Q: What does BEEF-vdW, on RPBE's structures give for a Cu₆CaO₈(111) slab (#225)?
A: The BEEF-vdW-computed energy of adsorption for OH is 0.89 eV, the BEEF-vdW-computed energy of adsorption for OOH is 3.73 eV and the E_ads(OH) − E_ads(OOH) (BEEF-vdW) is -2.84 eV.

Q: What does BEEF-vdW, on RPBE's structures give for a mitrofanovite Pt₃Te₄(0001) slab?
A: The BEEF-vdW-computed energy of adsorption for OH is 1.25 eV, the BEEF-vdW-computed energy of adsorption for OOH is 4.38 eV and the E_ads(OH) − E_ads(OOH) (BEEF-vdW) is -3.13 eV.